* amorphous In-Ga-Zn oxide (In:Ga:Zn = 3:1:2), Zn atom (bonded to 4 O at 1.94 to 2.10 Å), defect-free, quenched sample 7: r2SCAN with semicore states (remark: such values missed their lab check; a learned potential made the glass) C_Q(⁶⁷Zn) 17.1 MHz